gaseous AsCl2(NEt2), name: dichloro(diethylamino)arsine by ωB97M-V//ωB97X-D3(BJ) (remark: not checked against measurements; the ion is at best metastable) -> IE_ad 8.22 eV
gaseous CoOI2, name: diiodooxocobalt by B2GP-PLYP-D3(BJ)//ωB97X-D3(BJ) (remark: not checked against measurements; a ground state's spin is unsure) -> adiabatic ionisation potential (AIP) for forming the rearranged cation 8.68 eV, adiabatic electron affinity EA_ad 4.55 eV
gaseous GeCl3(py), name: trichloro(pyridine)germanium by ωB97M-V//ωB97X-D3(BJ) (remark: not checked against measurements) -> IE_ad 5.80 eV
gaseous GaCl2(NC4H8), name: dichloro(pyrrolidino)gallium by B2GP-PLYP-D3(BJ)//ωB97X-D3(BJ) (remark: not checked against measurements) -> IE_ad 8.07 eV, adiabatic electron affinity EA_ad 1.14 eV, vertical electron detachment energy of the anion 2.25 eV
gaseous TePh, name: phenyltellurium by ωB97M-V//ωB97X-D3(BJ) (remark: not checked against measurements) -> IE_ad 7.97 eV
gaseous CH3CH2CH2NH by ωB97M-V//ωB97X-D3(BJ) (remark: not checked against measurements) -> adiabatic ionisation potential (AIP) for forming the rearranged cation 5.17 eV
gaseous RuI2(CO)3, name: tricarbonyldiiodoruthenium by PBE0-D3(BJ)//ωB97X-D3(BJ) (remark: not checked against measurements) -> adiabatic ionisation potential (AIP) for forming the rearranged cation 8.14 eV, adiabatic electron affinity EA_ad 2.97 eV
gaseous Ge(O)H2, name: dihydridooxogermanium by PBE0-D3(BJ)//ωB97X-D3(BJ) (remark: not checked against measurements; the ion is at best metastable) -> IE_ad 9.68 eV
gaseous CH, name: methylidyne by r2SCAN-D4//ωB97X-D3(BJ) -> IE_ad 10.95 eV
gaseous Ti(vinyl)4, name: tetravinyltitanium by B2GP-PLYP-D3(BJ)//ωB97X-D3(BJ) (remark: not checked against measurements) -> adiabatic ionisation potential (AIP) for forming the rearranged cation 5.21 eV, electron affinity (vertical) 0.39 eV, adiabatic electron affinity EA_ad 1.03 eV, vertical electron detachment energy of the anion 1.38 eV
gaseous SnCl(NHMe2), name: chloro(dimethylamine)tin by ωB97M-V//ωB97X-D3(BJ) (remark: not checked against measurements) -> IE_ad 5.98 eV
gaseous PMe3, name: trimethylphosphine by ωB97M-V//ωB97X-D3(BJ) (remark: not checked against measurements) -> IE_ad 7.79 eV